crystal  symmetry  system  method  remark  result
bare Si(100), with buckled dimers (p(2×2))  -  reaction Si2H6 → SiH2(SiH3)* + H*, 1.18 nm² cell, gas at 10 Pa  transition-state theory on HSE06-D3(BJ)//r2SCAN+rVV10  r2SCAN+rVV10 missed its lab check on sticking probabilities; a lower path may exist; the product can fall back, so it assumes a further step that takes 1 s  lg(r_net / s⁻¹) per site, competing pathways excluded, T = 150 °C 4.5; lg(r_net / s⁻¹) per site, competing pathways excluded, T = 250 °C 4.4; lg(r_net / s⁻¹) per site, competing pathways excluded, T = 350 °C 4.2; lg(r_net / s⁻¹) per site, competing pathways excluded, T = 450 °C 3.2
a-In–Ga–Zn–O with cation ratio In:Ga:Zn = 1:1:2  -  Zn atom (with a share of the trapped electrons; neighbours O at 1.95, 2.01 and 2.03 Å; nearest metal In at 2.53 Å; 1.66 Å from the defect) at an O vacancy (charge 0; the missing O was bonded to 2 In and 2 Zn; nearest metals Zn at 1.7 Å, In at 2.2 Å, In at 2.6 Å, Zn at 3.0 Å and Ga at 3.1 Å)  HSE06 ΔSCF on r2SCAN geometries  not checked against measurements; a learned potential made the glass  ΔBE(Zn 2p) relative to the Zn mean in the defect-free film -0.29 eV
amorphous Ga2O3  -  O atom (bonded to 3 Ga; 3.84 Å from the defect) at interstitial H (charge -1; as a hydroxyl; nearest metals Ga at 2.2 Å, Ga at 2.7 Å, Ga at 3.0 Å, Ga at 3.2 Å and Ga at 3.3 Å)  DFT (r2SCAN)  not checked against measurements; a learned potential made the glass; metals trap two of the electrons, and in HSE06 such forms are almost never as stable as charge +1; includes a lasting rearrangement of the glass; without the cell's charged background, about 0.2 eV higher per unit of positive charge; with the core hole its sign may differ  initial-state oxygen 1s core-electron binding energy minus its mean value in the film without defects 0.61 eV; O 1s binding energy shift in the initial-state approximation, relative to the same atom without the defect -0.26 eV
alpha-Al2O3  R-3c  Sb on Al's site, net spin 1 μB at charge -3 and 0 μB at charge -4, in a metastable form at charge -4  DFT (r2SCAN)  one charge is never the lowest (negative U); an unsure charge correction; one charge would lose its carrier to a band; this method missed its lab check  trap level Et − Ev (-3/-4) 7.20 eV; trap depth Ec − Et (-3/-4) -0.05 eV
intact H₂ molecule in the interstitial space of amorphous In–Ga–Zn oxide (In/Ga/Zn = 3/2/1)  -  average over void-adjacent sites, EF = EC, referenced to gas-phase H₂  DFT (r2SCAN)  a learned potential made the glass; not checked against measurements  defect formation energy ΔEf (charge state 0, H₂ not dissociated) 0.18 eV
the reaction CH2CHCCH* → CH2CHCC* + H* on Al/Co-terminated CoAl(110)  -  -  harmonic transition-state theory on RPBE//rev-vdW-DF2  -  log10 k_fwd (s⁻¹) at 200 °C 5.5; log10 k_fwd (s⁻¹) at 300 °C 7.0; log10 k_fwd (s⁻¹) at 400 °C 8.1; log₁₀(k_−1/s⁻¹), reverse step, per site with θ = 1 for each reacting adsorbate, T = 300 °C 5.0; log10 of the reactive sticking probability at 300 °C 0.0
Ge-substituted wurtzite Al₀.₆₇Sc₀.₃₃N (cation-site fraction 12.5%) with compensating cation vacancies (cation-site fraction 4.17%)  -  cell relaxed to zero stress, single Al₂₄Sc₁₆Ge₆N₄₈ SQS, all units switched together via the layered hexagonal phase  r2SCAN+rVV10  this method missed its lab check; real films switch at far lower fields  intrinsic coercive field from the maximum slope of the switching path, forward 15.2 MV/cm; intrinsic coercive field from the maximum slope of the switching path, backward 15.4 MV/cm
low-density non-crystalline InGaZnO₄ (mass density 4.75 g/cm³)  -  Zn atom (bonded to 4 O at 1.88 to 2.13 Å), defect-free, melt-quenched sample 3  DFT (r2SCAN)  such values missed their lab check; a learned potential made the glass  zinc-67 quadrupolar coupling C_Q -32.3 MHz; quadrupolar asymmetry 0.55
La2Ni2Zn  Immm  r2SCAN structure, axes a < b < c  r2SCAN + Boltzmann transport with a constant mean free path  this method missed its lab check; the bands' parts of the mean Hall coefficient nearly cancel, so unequal scattering could change even its sign  apparent carrier concentration from the magnitude of the mean Hall coefficient at 295 K 11.1 ×10²² cm⁻³; Hall-effect mobility at 295 K per nm of carrier mean free path 0.355 cm²/Vs
the gas-phase reaction MoCl5(NEt2) → MoCl5 + NEt2  -  -  ωB97M(2)//PBE0-D3(BJ)  not checked against measurements  BDE at 298 K 153.3 kJ/mol
an adatom of Cl on free-standing monolayer GaSe  -  -  r2SCAN+rVV10  not checked against measurements  binding energy of the free neutral atom to the sheet (positive if bound) 1.21 eV
formation of the VCl₂⁺/O⁻ ion pair in electron collisions with free VOCl₂ molecules  -  -  ωB97M-V//ωB97X-D3(BJ)  not checked against measurements; unsure, as CCSD(T) disagrees  thermochemical reaction threshold ΔE(0 K) 13.14 eV
the reaction Mo((CH3)3CN)2(N(CH3)2)* → Mo((CH3)3CN)(N(CH3)2)* + (CH3)3CN* on Mo(321)  -  -  r2SCAN+rVV10//rev-vdW-DF2  this method puts whole depositions too far uphill; a ligand is bound by another atom than usual  reaction energy for separately adsorbed reactants and products -1.03 eV
inward diffusion of H at the stepped Ir(211) surface  -  1.4 H atoms/nm², from its most stable site up to 2.15 Å deep to that 2.15 to 4.3 Å deep, no tunneling  RPBE + harmonic transition-state theory on rescaled rev-vdW-DF2 geometries and vibrations  -  log10 of the rate coefficient in 1/s at 200 °C 6.7; log10 of the rate coefficient in 1/s at 300 °C 7.9; log10 of the rate coefficient in 1/s at 400 °C 8.7
the gas-phase dissociation IrF(NH2)⁺ → IrF + NH2⁺  -  -  ωB97M-V//ωB97X-D3(BJ)  not checked against measurements; includes a large, rough spin-orbit shift  E_diss at 0 K 5.69 eV
formation of [Zr(H₃SiO₄)₂(OH)₂(H₂O)₃] from [Zr(H₃SiO₄)(OH)₃(H₂O)₂] and H₄SiO₄ in aqueous solution  -  ligand, in any protonation state: silicate  PBE0-D3(BJ)/SMD//B3LYP-D4 with no outer waters  not checked against measurements, and ωB97M-V/SMD's mean absolute error on binding constants is 8.1 log units  decimal logarithm of the equilibrium constant K at 25 °C -0.8
monoclinic hafnium(IV) oxide  -  bromine on the oxygen site (Br_O), O sublattice position coordinated by 3 Hf atoms, mean separation 2.08 Å, total spin magnetization 1 μB (charge state +4), 0 μB (charge state +3)  HISS  it has rearranged away from the named sites; one charge is never the lowest (negative U); such values missed their lab check  vertical transition energy for radiative electron capture, initial charge state +4 4.69 eV
bare TiN (100) substrate  -  Hf atom (in C9H17HfN2; bonded to 2 N and 5 C, and to N of the surface) of the adsorbed product of the step HfCp(NMe2)3 → Hf(C5H5)(NMe2)2* + NMe2*, adsorbate coverage of 0.86 per nm²  PBEsol ΔSCF on r2SCAN+rVV10 geometries  its lab check passed, but had no case like this; the program warned about the relaxation's electronic state; its calibration, in a metal, may not carry over; the product may have lower forms; less sure for a transition metal in a compound  Hf 4f7/2 binding energy (referenced to the Fermi level, calibrated to one measured line) 15.37 eV
Os (osmium)  P6₃/mmc  unsupported nanowire of diameter 0.73 nm with its axis along [0001], made, 13 atoms/cell  DFT (r2SCAN)  magnetic here, unlike the bulk, perhaps spuriously  average relaxation-induced bond strain with respect to the ideal as-cut geometry -2.5 %; maximum transverse internuclear separation d_max in the wire 5.5 Å
HN(CH₃)₂ on Ni/Si-terminated NiSi(111)  -  -  RPBE//rev-vdW-DF2  the same calculation in rev-vdW-DF2 missed its lab check  adsorption energy ΔE_ads (exothermic negative) -0.73 eV; energy of formation from CH₄(g), NH₃(g) and H₂(g) 1.47 eV
gas-phase reaction CH3CHNC(CH3)NC(CH2)CH3 → CH3C(CH2)NCCH3 + CH3CHN  -  -  RPBE//PBE0-D3(BJ)  not checked against measurements  heat of reaction, ΔH, at 298 K 273.1 kJ/mol
TiN(001)/m-ZrO₂(010)/TiN(001) stack with 5.5 extra O atoms per nm²  -  N atom (bonded to 5 Ti at 2.03 to 2.27 Å; 3.1 Å from the defect's centre; in the electrode's outer plane) at interstitial O (1.8 Å into the monoclinic ZrO2(010) from the electrode's outer plane) in a stack  r2SCAN ΔSCF  atoms' shifts narrowly missed their lab check; one small model of the interface; includes a wider rearrangement of the stack  N 1s binding energy relative to the Fermi level, calibrated to one measured line 396.24 eV; N 1s core-level shift relative to the mean binding energy inside the defect-free electrode -0.94 eV
Cl-covered Ge(110)  -  reaction P(SiH3)3(g) + Cl* → P(SiH3)2* + SiH3Cl(g) (exchange with a surface group; the two bonds swap partners) at a surface Ge atom, 1.36 nm² cell  HSE06-D3(BJ)//r2SCAN+rVV10  not checked against measurements; includes a rearrangement after desorption; includes the strain of a crowded layer  max(Ej − Ei) over all states i and later states j of the reaction path, including the desorbed state 2.25 eV
Cu(111) (clean surface)  -  reaction [C4H9S]* + AlMe2(OiPr) → Me* + [C4H9S]AlMe(OiPr) (AlMe2(OiPr) = isopropoxodimethylaluminium) at a full inhibitor layer of butanethiol (bound by BuSH → C4H9S* + ½ H2; 6.1 per nm²), less one molecule per cell,, A = 1.48 nm² per cell  r2SCAN+rVV10  an unconfirmed saddle  Bader charge of the reacting Cu atom at the transition state 0.14 e; Bader charge of the reacting S atom at the transition state -0.80 e; Bader charge of the reacting Al atom at the transition state 2.38 e; Bader charge of the reacting C atom at the transition state -0.41 e